Relaxed structures from a DFT study of B on Ga's site at the Ga core of the 30° Shockley partial in GaSb (F-43m)

They can include metastable forms and reference structures, such as a clean host or a free molecule. Learned potentials proposed many of the starting structures, and made any amorphous part.

The defect in the dipole's cell (BGa287Sb288, charge +2), relaxed in r2SCAN:
576
Lattice="23.1983 -21.2788 1.0439 21.9976 21.2788 -0.9209 0 0 17.3492" pbc="T T T"
Sb 13.515 10.172 -0.385
Ga 31.091 11.026 -0.289
Sb 18.606 6.636 -0.194
Sb 26.132 6.626 -0.154
Ga 21.114 7.513 -0.158
Ga 28.616 7.518 -0.222
Sb 21.085 10.168 -0.177
Sb 28.592 10.162 -0.223
Ga 16.04 11.048 -0.25
Ga 23.59 11.048 -0.17
Sb 16.066 13.716 -0.227
Ga 18.589 14.594 -0.15
Ga 26.091 14.588 -0.166
Sb 23.739 3.089 -0.057
Ga 18.677 3.983 -0.119
Ga 26.237 3.976 -0.076
Sb 23.591 13.704 -0.137
Sb 26.117 17.242 -0.09
Sb 18.65 17.256 -0.066
Ga 21.176 18.153 -0.035
Sb 21.361 -0.445 0.088
Ga 16.464 0.446 0.065
Ga 23.854 0.438 0.078
Ga 21.507 -3.097 0.202
Sb 14.02 -0.488 0.153
Ga 14.039 -3.151 0.306
Ga 29.078 -3.101 0.279
Sb 31.69 -7.514 0.439
Sb 34.215 -3.898 0.431
Ga 11.611 -6.833 0.501
Ga 34.208 -6.592 0.541
Sb 11.629 -4.22 0.508
Sb 9.088 -7.613 0.651
Ga 6.608 -3.138 0.769
Ga 36.756 -3.098 0.88
Sb 6.646 -0.46 0.93
Ga 4.209 0.476 1.039
Sb 44.575 -0.458 1.179
Sb 37.053 -0.415 1.223
Ga 42.101 0.457 1.238
Sb 4.563 3.116 1.298
Ga 7.122 3.98 1.372
Sb 7.178 6.642 1.478
Ga 37.299 4.119 1.63
Sb 37.367 6.739 1.641
Ga 9.716 7.488 1.694
Sb 12.362 3.039 1.832
Ga 32.384 7.492 1.842
Ga 12.253 11.08 1.758
Ga 34.84 0.802 1.853
Sb 14.812 6.629 1.866
Sb 29.883 6.655 1.939
Sb 32.363 10.145 1.858
Sb 17.309 10.175 1.933
Sb 10.366 -0.68 2.001
Ga 14.869 3.97 1.952
Ga 30.001 4.015 2.021
Sb 22.375 6.626 2.02
Ga 17.328 7.514 1.958
Ga 24.873 7.509 2.012
Sb 24.84 10.16 1.995
Ga 27.337 11.039 1.954
Ga 19.824 11.052 1.988
Sb 19.837 13.712 2.021
Sb 27.331 13.688 1.983
Ga 22.349 14.595 2.042
Sb 19.951 3.091 2.073
Sb 27.521 3.097 2.104
Sb 34.743 3.407 2.051
Ga 22.452 3.974 2.087
Sb 22.398 17.252 2.126
Ga 24.906 18.15 2.106
Sb 32.607 -0.45 2.245
Sb 25.171 -0.445 2.239
Ga 27.669 0.449 2.209
Ga 22.773 -17.259 2.335
Sb 17.617 -0.452 2.293
Ga 12.736 0.432 2.264
Ga 20.104 0.443 2.25
Sb 20.264 -18.158 2.361
Sb 22.837 -14.604 2.422
Ga 25.35 -13.722 2.437
Ga 22.841 -6.632 2.444
Sb 22.785 -3.979 2.378
Ga 17.758 -3.105 2.398
Ga 25.289 -3.097 2.388
Ga 17.873 -13.687 2.479
Sb 25.373 -11.063 2.472
Sb 17.859 -11.045 2.514
Ga 20.361 -10.165 2.47
Ga 27.889 -10.186 2.523
Sb 20.337 -7.515 2.456
Sb 27.885 -7.523 2.499
Ga 15.316 -6.667 2.535
Sb 15.277 -4.013 2.483
Sb 30.369 -3.977 2.492
Ga 30.402 -6.647 2.584
Ga 10.337 -3.268 2.612
Ga 32.895 -3.108 2.562
Sb 32.939 -11.109 2.69
Ga 12.85 -10.225 2.659
Sb 12.837 -7.586 2.693
Sb 35.47 -7.515 2.748
Ga 7.829 -6.724 2.825
Sb 7.843 -4.081 2.883
Ga 37.999 -6.66 2.972
Ga 8.107 0.445 2.989
Sb 38.044 -3.985 3.052
Ga 40.593 -3.125 3.149
Sb 3.042 -0.461 3.212
Ga 0.571 0.457 3.274
Sb 40.799 -0.456 3.373
Ga 38.347 0.515 3.427
Sb 8.431 3.06 3.527
Sb 38.547 3.16 3.717
Ga 36.07 7.494 3.838
Ga 11 3.875 3.924
Sb 10.994 6.566 3.896
B 33.584 4.14 4.002
Sb 33.599 6.472 3.979
Ga 13.515 7.49 4.008
Sb 13.515 10.171 3.955
Ga 31.097 11.045 4.02
Sb 18.599 6.629 4.144
Ga 28.628 7.524 4.119
Sb 28.598 10.171 4.111
Ga 16.035 11.058 4.086
Sb 16.054 13.73 4.112
Sb 16.157 3.086 4.164
Sb 31.432 3.257 4.155
Ga 18.671 3.973 4.22
Ga 26.214 3.978 4.24
Sb 26.14 6.629 4.177
Ga 21.109 7.51 4.179
Sb 21.085 10.166 4.158
Ga 23.591 11.05 4.166
Sb 23.601 13.707 4.197
Ga 18.578 14.599 4.188
Ga 26.106 14.593 4.168
Sb 26.155 17.251 4.243
Sb 23.726 3.087 4.265
Sb 18.629 17.261 4.276
Ga 21.152 18.153 4.303
Sb 21.401 -0.453 4.404
Sb 28.926 -0.402 4.422
Ga 16.299 0.442 4.431
Ga 23.887 0.438 4.385
Ga 31.396 0.581 4.382
Sb 23.993 -18.16 4.5
Ga 26.52 -17.264 4.519
Ga 21.511 -3.106 4.534
Sb 13.797 -0.481 4.544
Ga 19.058 -17.245 4.551
Sb 19.092 -14.593 4.634
Sb 26.594 -14.608 4.61
Ga 21.597 -13.708 4.599
Sb 21.609 -11.052 4.635
Ga 24.118 -10.169 4.636
Sb 24.106 -7.51 4.621
Ga 19.07 -6.656 4.625
Sb 19.019 -4.001 4.563
Sb 26.578 -3.964 4.579
Ga 14.012 -3.13 4.644
Ga 29.096 -3.071 4.628
Ga 29.119 -13.734 4.68
Sb 29.153 -11.069 4.706
Ga 16.583 -10.213 4.695
Sb 16.574 -7.557 4.687
Ga 26.619 -6.629 4.653
Sb 14.088 -11.138 4.789
Ga 31.679 -10.199 4.832
Sb 31.688 -7.52 4.782
Ga 11.549 -6.655 4.844
Sb 34.223 -3.923 4.805
Ga 34.21 -6.614 4.889
Sb 11.525 -3.986 4.858
Sb 9.078 -7.587 4.976
Ga 6.669 -3.153 5.1
Ga 36.767 -3.111 5.226
Sb 6.911 -0.485 5.207
Ga 4.411 0.447 5.33
Sb 44.475 -0.455 5.527
Sb 37.062 -0.436 5.573
Ga 41.994 0.462 5.597
Sb 4.591 3.105 5.625
Ga 7.136 3.973 5.691
Sb 7.189 6.637 5.803
Sb 34.731 3.414 5.894
Ga 37.303 4.106 5.88
Ga 34.798 0.786 5.973
Sb 37.367 6.73 5.988
Ga 9.723 7.486 6.026
Ga 32.373 7.499 6.142
Ga 12.254 11.077 6.098
Sb 12.324 3.019 6.189
Sb 14.8 6.613 6.208
Sb 32.359 10.15 6.152
Ga 14.851 3.946 6.297
Ga 29.991 4.019 6.304
Sb 29.875 6.658 6.29
Ga 17.32 7.505 6.294
Ga 24.875 7.507 6.343
Sb 17.306 10.168 6.264
Sb 24.84 10.158 6.33
Ga 19.823 11.047 6.322
Ga 27.337 11.034 6.29
Sb 19.84 13.708 6.35
Sb 27.326 13.682 6.325
Sb 19.957 3.091 6.406
Sb 27.506 3.098 6.393
Ga 22.456 3.973 6.42
Sb 22.378 6.626 6.353
Ga 22.351 14.595 6.371
Sb 22.404 17.253 6.448
Ga 24.913 18.156 6.426
Ga 20.131 0.442 6.545
Sb 17.651 -0.457 6.562
Sb 25.122 -0.451 6.58
Sb 32.604 -0.44 6.599
Ga 27.601 0.449 6.558
Sb 20.238 -18.159 6.714
Ga 22.755 -17.26 6.681
Sb 22.777 -3.984 6.717
Ga 17.76 -3.11 6.72
Ga 25.279 -3.102 6.724
Sb 22.826 -14.605 6.762
Ga 17.869 -13.688 6.82
Ga 25.34 -13.718 6.777
Sb 25.369 -11.06 6.81
Ga 20.357 -10.167 6.808
Sb 20.332 -7.517 6.798
Sb 27.883 -7.523 6.838
Ga 22.834 -6.637 6.783
Sb 15.28 -4.018 6.799
Sb 30.367 -3.975 6.839
Ga 12.574 0.415 6.764
Sb 17.856 -11.046 6.856
Ga 27.886 -10.186 6.862
Ga 15.322 -6.671 6.856
Ga 30.401 -6.646 6.925
Ga 32.893 -3.103 6.923
Sb 32.941 -11.111 7.027
Ga 12.848 -10.232 6.953
Sb 12.84 -7.593 6.952
Sb 35.47 -7.52 7.097
Ga 10.309 -3.264 7.137
Ga 7.823 -6.735 7.168
Ga 37.993 -6.651 7.319
Sb 7.82 -4.095 7.256
Sb 38.03 -3.977 7.418
Ga 40.576 -3.115 7.496
Sb 3.086 -0.453 7.465
Ga 0.607 0.458 7.539
Ga 7.939 0.472 7.493
Sb 10.292 -0.673 7.749
Sb 40.71 -0.445 7.748
Ga 38.22 0.505 7.89
Sb 8.392 3.083 7.884
Sb 38.442 3.158 8.051
Sb 10.985 6.572 8.238
Ga 36.11 7.585 8.184
Ga 10.978 3.886 8.274
Ga 33.6 4.072 8.292
Sb 33.617 6.709 8.324
Ga 13.51 7.49 8.348
Sb 13.517 10.169 8.293
Ga 31.09 11.026 8.338
Sb 28.593 10.161 8.448
Ga 16.039 11.051 8.42
Sb 16.065 13.72 8.442
Sb 16.177 3.083 8.5
Sb 31.16 3.139 8.513
Sb 18.607 6.636 8.478
Sb 26.13 6.626 8.515
Ga 21.116 7.512 8.514
Ga 28.615 7.517 8.469
Sb 21.085 10.168 8.495
Ga 23.591 11.048 8.503
Sb 23.59 13.704 8.534
Ga 18.589 14.596 8.519
Ga 26.091 14.587 8.505
Sb 23.734 3.088 8.596
Ga 18.679 3.982 8.553
Ga 26.231 3.976 8.566
Sb 26.116 17.242 8.581
Sb 18.649 17.256 8.599
Ga 21.172 18.156 8.631
Sb 28.85 -0.459 8.74
Ga 16.468 0.445 8.738
Ga 23.848 0.437 8.733
Ga 31.297 0.503 8.715
Sb 24.002 -18.162 8.827
Ga 26.528 -17.267 8.843
Sb 14.023 -0.488 8.826
Sb 21.357 -0.447 8.751
Ga 18.975 -17.257 8.883
Sb 26.597 -14.611 8.937
Ga 21.581 -13.721 8.94
Sb 19.011 -3.985 8.902
Sb 26.547 -3.994 8.915
Ga 21.505 -3.099 8.871
Sb 19.073 -14.604 8.977
Ga 29.125 -13.745 9.01
Sb 21.599 -11.065 8.972
Sb 29.154 -11.077 9.041
Ga 16.598 -10.176 9.036
Ga 24.107 -10.184 8.975
Sb 16.571 -7.527 9.028
Sb 24.093 -7.527 8.958
Ga 26.602 -6.651 8.991
Ga 19.067 -6.638 8.965
Ga 14.041 -3.15 8.977
Ga 29.054 -3.11 8.969
Sb 14.098 -11.051 9.129
Sb 31.687 -7.52 9.122
Ga 31.678 -10.199 9.169
Ga 11.612 -6.834 9.169
Ga 34.205 -6.599 9.229
Sb 11.63 -4.22 9.179
Sb 34.232 -3.91 9.158
Sb 9.088 -7.613 9.3
Ga 6.607 -3.139 9.441
Ga 36.774 -3.043 9.596
Sb 6.645 -0.461 9.598
Ga 4.209 0.476 9.704
Sb 44.562 -0.453 9.826
Ga 42.082 0.456 9.883
Sb 36.904 -0.391 10.041
Sb 4.56 3.116 9.973
Ga 7.119 3.98 10.047
Sb 7.178 6.642 10.153
Ga 37.3 4.075 10.291
Sb 37.355 6.708 10.328
Ga 9.716 7.487 10.37
Ga 12.254 11.078 10.435
Sb 12.365 3.038 10.508
Sb 34.821 3.229 10.478
Sb 14.814 6.628 10.541
Ga 32.348 7.583 10.499
Sb 32.344 10.214 10.506
Ga 14.873 3.968 10.628
Sb 29.88 6.649 10.627
Ga 17.33 7.514 10.631
Sb 17.311 10.175 10.603
Ga 27.341 11.041 10.627
Sb 10.366 -0.68 10.675
Sb 19.958 3.093 10.744
Ga 29.932 4 10.711
Sb 22.376 6.626 10.693
Ga 24.875 7.506 10.687
Sb 24.844 10.159 10.668
Ga 19.826 11.052 10.661
Sb 19.839 13.711 10.691
Sb 27.331 13.689 10.655
Ga 22.35 14.596 10.713
Sb 27.46 3.09 10.758
Ga 22.461 3.973 10.755
Sb 22.397 17.254 10.794
Ga 24.905 18.151 10.776
Sb 25.116 -0.457 10.912
Sb 32.511 -0.445 10.878
Ga 12.737 0.43 10.938
Ga 20.113 0.445 10.924
Ga 27.592 0.439 10.895
Sb 20.227 -18.16 11.025
Ga 22.743 -17.264 11.002
Sb 17.624 -0.448 10.966
Sb 22.828 -14.611 11.096
Ga 25.342 -13.73 11.111
Sb 25.365 -11.072 11.146
Ga 20.355 -10.172 11.144
Sb 20.33 -7.521 11.13
Ga 22.831 -6.641 11.118
Sb 22.77 -3.988 11.051
Ga 17.762 -3.101 11.071
Ga 25.269 -3.109 11.063
Ga 17.85 -13.696 11.162
Sb 17.855 -11.05 11.19
Ga 27.881 -10.197 11.197
Sb 27.872 -7.536 11.175
Ga 15.319 -6.657 11.208
Sb 15.28 -4.005 11.156
Sb 30.344 -3.994 11.174
Ga 32.847 -3.072 11.235
Ga 12.852 -10.211 11.334
Ga 30.386 -6.656 11.262
Ga 10.338 -3.27 11.284
Ga 34.801 0.723 11.333
Sb 32.94 -11.111 11.366
Sb 12.839 -7.572 11.364
Sb 35.477 -7.519 11.428
Ga 7.832 -6.731 11.488
Ga 38.008 -6.665 11.647
Sb 7.844 -4.086 11.552
Sb 38.068 -4.001 11.728
Ga 8.103 0.442 11.664
Ga 40.614 -3.129 11.824
Sb 3.041 -0.46 11.874
Ga 0.569 0.458 11.927
Sb 40.879 -0.471 12.044
Ga 38.42 0.407 12.118
Sb 8.43 3.058 12.201
Sb 38.53 3.092 12.39
Ga 36.112 7.575 12.515
Ga 10.999 3.873 12.599
Sb 10.994 6.564 12.571
Sb 13.518 10.168 12.63
Ga 33.618 4.17 12.674
Sb 33.597 6.777 12.659
Ga 13.515 7.488 12.683
Ga 31.09 11.063 12.7
Sb 16.164 3.088 12.84
Sb 31.208 3.092 12.848
Sb 18.601 6.63 12.818
Ga 28.627 7.528 12.8
Sb 21.087 10.167 12.833
Sb 28.597 10.175 12.788
Ga 23.595 11.05 12.841
Ga 16.039 11.051 12.761
Sb 16.062 13.719 12.785
Ga 26.107 14.595 12.843
Sb 23.72 3.088 12.945
Ga 18.681 3.974 12.896
Ga 26.205 3.977 12.922
Sb 26.139 6.629 12.856
Ga 21.111 7.509 12.854
Sb 23.602 13.708 12.871
Ga 18.585 14.591 12.864
Sb 26.152 17.253 12.916
Ga 31.271 0.416 13.047
Sb 18.642 17.25 12.95
Ga 21.161 18.151 12.979
Sb 28.809 -0.461 13.099
Sb 21.4 -0.449 13.088
Ga 16.305 0.443 13.106
Ga 23.883 0.439 13.078
Sb 23.976 -18.159 13.168
Ga 19.014 -17.261 13.228
Ga 26.507 -17.266 13.19
Sb 19.024 -3.989 13.239
Ga 21.514 -3.1 13.212
Sb 13.801 -0.478 13.219
Sb 19.084 -14.607 13.308
Sb 26.592 -14.609 13.283
Ga 21.586 -13.719 13.274
Sb 21.6 -11.063 13.309
Ga 24.107 -10.184 13.311
Sb 24.088 -7.529 13.296
Ga 26.597 -6.656 13.328
Ga 19.081 -6.64 13.301
Sb 26.54 -4 13.254
Ga 14.015 -3.126 13.319
Ga 29.041 -3.107 13.301
Ga 29.118 -13.734 13.354
Sb 29.153 -11.068 13.38
Ga 16.61 -10.172 13.37
Sb 16.588 -7.527 13.362
Sb 14.123 -11.075 13.465
Ga 31.68 -10.193 13.505
Sb 31.695 -7.514 13.452
Ga 11.55 -6.648 13.519
Sb 11.525 -3.98 13.533
Sb 34.244 -3.891 13.458
Ga 34.213 -6.581 13.552
Sb 9.075 -7.573 13.652
Ga 6.67 -3.161 13.774
Ga 36.816 -3.092 13.895
Sb 6.906 -0.49 13.881
Ga 34.903 0.719 13.86
Ga 4.403 0.446 14.003
Sb 44.523 -0.46 14.2
Sb 37.189 -0.465 14.295
Ga 42.06 0.46 14.257
Sb 4.586 3.104 14.295
Ga 7.133 3.972 14.363
Sb 7.189 6.638 14.477
Ga 37.341 4.082 14.573
Sb 37.371 6.714 14.654
Ga 9.722 7.488 14.699
Sb 34.88 3.209 14.786
Ga 32.349 7.583 14.849
Ga 12.254 11.084 14.769
Sb 12.325 3.019 14.864
Sb 14.8 6.612 14.884
Sb 17.307 10.166 14.941
Sb 32.345 10.214 14.861
Ga 14.853 3.945 14.972
Ga 29.941 3.996 14.986
Sb 22.378 6.627 15.032
Sb 29.881 6.647 14.96
Ga 17.321 7.503 14.971
Ga 24.876 7.506 15.022
Sb 24.842 10.158 15.008
Ga 19.824 11.046 14.999
Ga 27.338 11.039 14.968
Sb 19.842 13.706 15.029
Sb 27.325 13.685 15.002
Ga 22.353 14.594 15.048
Sb 32.769 -0.376 15.131
Sb 19.963 3.094 15.089
Sb 27.468 3.089 15.099
Ga 22.464 3.975 15.107
Sb 22.406 17.252 15.127
Ga 24.915 18.155 15.105
Sb 17.653 -0.453 15.242
Ga 20.133 0.445 15.23
Sb 25.12 -0.454 15.28
Ga 27.6 0.439 15.262
Sb 20.229 -18.157 15.388
Ga 22.745 -17.259 15.357
Sb 22.828 -14.605 15.435
Sb 22.773 -3.985 15.396
Ga 17.763 -3.105 15.398
Ga 25.274 -3.107 15.404
Ga 12.572 0.414 15.439
Ga 17.863 -13.69 15.489
Ga 25.341 -13.718 15.451
Sb 25.37 -11.06 15.484
Sb 17.861 -11.045 15.529
Ga 20.36 -10.167 15.484
Ga 27.887 -10.184 15.536
Sb 20.332 -7.517 15.474
Sb 27.886 -7.521 15.51
Ga 15.325 -6.66 15.533
Ga 22.834 -6.639 15.46
Sb 15.282 -4.009 15.476
Sb 30.374 -3.967 15.494
Ga 32.88 -3.019 15.531
Ga 12.852 -10.213 15.63
Sb 12.842 -7.577 15.63
Ga 30.404 -6.635 15.589
Sb 32.942 -11.109 15.7
Sb 35.472 -7.512 15.759
Ga 10.308 -3.265 15.813
Ga 7.825 -6.741 15.856
Sb 7.821 -4.1 15.936
Ga 38.003 -6.667 15.994
Sb 38.055 -4 16.077
Ga 40.597 -3.123 16.171
Sb 3.091 -0.453 16.15
Ga 0.614 0.458 16.23
Ga 7.934 0.47 16.168
Sb 10.289 -0.673 16.424
Sb 40.826 -0.458 16.421
Ga 38.384 0.516 16.46
Sb 8.39 3.082 16.556
Sb 38.48 3.162 16.754
Ga 36.117 7.591 16.837
Ga 10.977 3.886 16.947
Sb 10.984 6.573 16.911
Ga 33.637 4.057 17.018
Sb 33.633 6.698 16.978
Ga 13.508 7.492 17.021
Sb 16.175 3.083 17.176
Sb 31.191 3.131 17.173
Ga 31.445 0.493 17.284
Sb 28.953 -0.447 17.408
Sb 24.006 -18.16 17.499
Ga 26.531 -17.267 17.517
Ga 19.002 -17.248 17.585
Sb 19.086 -14.597 17.645
Sb 26.6 -14.61 17.611
Ga 21.592 -13.714 17.613
Sb 21.607 -11.059 17.648
Sb 24.102 -7.519 17.633
Ga 19.07 -6.636 17.64
Sb 19.012 -3.983 17.58
Sb 26.565 -3.983 17.589
Ga 29.127 -13.742 17.685
Sb 29.157 -11.073 17.715
Ga 16.601 -10.174 17.706
Ga 24.115 -10.176 17.651
Sb 16.574 -7.525 17.703
Ga 26.614 -6.641 17.662
Sb 14.101 -11.047 17.799
Ga 31.68 -10.195 17.841
